Calculated properties

* Ag$_{3}$PS$_{3}$ [P2$_{1}$/c]: r2SCAN meta-GGA electron mass (at 12° from the normal to the bc plane) 0.61 m_e, electron mass (along b) 0.82 m_e, electron mass (at 12° from c) 1.9 m_e